Simulation summary

HSE06 + Boltzmann transport with a constant mean free path run on PtLu [#62], r2SCAN-optimized geometry with lattice parameters b < c < a (remark: not checked against measurements) finished: transverse orbital magnetoresistance Δρ/ρ (averaged over three axes, with field times mean free path at 100 T nm) = 1.9 %, transverse orbital magnetoresistance Δρ/ρ (averaged over three axes, with field times mean free path at 1000 T nm) = 48 %, longitudinal orbital magnetoresistance Δρ/ρ (averaged over three axes, with field times mean free path at 100 T nm) = 1.1 %, longitudinal orbital magnetoresistance Δρ/ρ (averaged over three axes, with field times mean free path at 1000 T nm) = 24 %
LDA run on monoclinic P21/c ZrO2 with 6.25% cation-site Gd doping and 1.56% of O sites vacant for charge compensation, polar-phase (001) in-plane lattice, ε_∥ = 0%, this phase in its lowest-energy epitaxial orientation, single quasirandom Zr30Gd2O63 supercell (remark: not checked against measurements) finished: mean static permittivity (at fixed strain) = 19.0, static permittivity normal to the film (at fixed strain, with its long axis along the film's normal and its twofold axis in the film's plane) = 16.1, mean optical permittivity = 5.22, lowest principal static permittivity (at fixed strain) = 15.9, middle principal static permittivity (at fixed strain) = 20.0, highest principal static permittivity (at fixed strain) = 21.1
unimolecular rate theory on PBE0-D3(BJ) run on gaseous Al(CH3)ClF, 10 Pa mixed with 100 Pa of N2 (remark: the same calculation in ωB97M-V missed its lab check on main-group rates) finished: log10 of an upper bound on the total one-step unimolecular decomposition rate in s⁻¹ (100 °C) = -29.9, log10 of an upper bound on the total one-step unimolecular decomposition rate in s⁻¹ (200 °C) = -19.9, log10 of an upper bound on the total one-step unimolecular decomposition rate in s⁻¹ (300 °C) = -13.6, log10 of an upper bound on the total one-step unimolecular decomposition rate in s⁻¹ (400 °C) = -9.3, temperature at which an upper bound on the total one-step unimolecular decomposition rate reaches 0.01 s⁻¹ = 715 °C
transition-state theory on r2SCAN+rVV10 run on amorphous ZrO2, reaction Zr-O + NH3 → Zr-NH2 + H-O of one molecule with one Zr-O bond, at one 2.03 Å bond picked for a low transition state, with the attacked Zr bonded to 7 O, and the leaving O to 3 Zr at angles of 106° and 110° to the bond (remark: not checked against measurements; a learned potential made the glass; other bonds change too; the search is unsure in glasses with a metal; includes the molecule's move from another atom, where it may react more easily; the attacked bond doesn't fully break; no tunnelling or back reaction) finished: log10 of the rate constant in s⁻¹ (once the molecule is beside the bond, 400 °C) = 9.7, log10 of the rate constant in s⁻¹ (once the molecule is beside the bond, 900 °C) = 11.2
optB88-vdW//r2SCAN+rVV10 run on amorphous Ta2O5 with 4.7 OH/nm², reaction Ru(tmm)(CO)3 → Ru(tmm)(CO)2* + CO (Ru(tmm)(CO)3 = tricarbonyl(trimethylenemethane)ruthenium) at a full inhibitor layer of (dimethylamino)trimethylsilane (bound by SiMe3(NMe2) + H* → SiC3H9* + C2H7N; 3.9 per nm²), less one molecule per cell,, 1.27 nm² supercell (remark: not checked against measurements; one patch of a glass that a learned potential made; the slab has a lower form) finished: transition-state energy (relative to the separated reactants) = 1.34 eV, activation barrier (from the adsorbed state) = 2.00 eV, shift of the transition-state energy by the inhibitor (inhibited less uninhibited surface, each at its best site) = 0.80 eV, reaction energy (from the separated reactants to the adsorbed products) = 1.18 eV, reaction energy (from the separated reactants to the separated products) = 1.20 eV
r2SCAN+rVV10 + spin-orbit coupling run on As-for-In substitution in a freestanding monolayer of InSe (remark: such values missed their lab check) finished: transition level above valence band (+2/+1) = -0.11 eV, transition level below conduction band (+2/+1) = 2.16 eV, transition level relative to the vacuum level (+2/+1) = -6.35 eV, transition level above valence band (+1/0) = 0.52 eV, transition level below conduction band (+1/0) = 1.53 eV, transition level relative to the vacuum level (+1/0) = -5.72 eV
r2SCAN+rVV10 run on polar o-ZrO2 co-doped on the cation sublattice with Al (12.5%) and Ta (12.5%), unstressed, a single quasi-random Zr24Al4Ta4O64 supercell, uniform P reversal in which polar and spacer layers trade places (remark: this method missed its lab check; real films switch at far lower fields) finished: intrinsic coercive field from the path's steepest slope (forward) = 5.0 MV/cm, intrinsic coercive field from the path's steepest slope (backward) = 5.5 MV/cm
PBEsol (partly with r2SCAN force constants) + T-matrix and Boltzmann transport run on c-BN, Ni_i center, charge state +2, 2 unpaired electrons, free-carrier scattering neglected, defect concentration 1 × 10²⁰ cm⁻³ (remark: the same calculation in r2SCAN missed its lab check on dopants that give free carriers; the defect's scattering is probably a little low; leaves out scattering by the defect's spin or reorientation; rough, as a distortion around the defect is nearly unstable) finished: mean phonon-defect scattering rate (3 THz) = 2.8 ns⁻¹, mean phonon-defect scattering rate (4 THz) = 12 ns⁻¹, mean phonon-defect scattering rate (6 THz) = 270 ns⁻¹, mean phonon-defect scattering rate (8 THz) = 430 ns⁻¹, mean phonon-defect scattering rate (12 THz) = 260 ns⁻¹, mean phonon-defect scattering rate (16 THz) = 150 ns⁻¹